DFT results

HSE06 (relaxed in HSE06) gives N-doped amorphous In-Ga-O (one N_O, In:Ga = 1:1) (at an O site with original Ga–O bonds of 1.98 and 2.04 Å and In–O bonds of 2.16 and 2.54 Å, E$_{F}$ at the CBM, referenced to ½N$_{2}$ and ½O$_{2}$) (remark: a learned potential made the glass; not checked against measurements, and a related check on crystals missed; one site in one model) a formation energy in charge state +1 of 5.23 eV, a formation energy in charge state 0 of 4.75 eV and a formation energy in charge state -1 of 3.57 eV.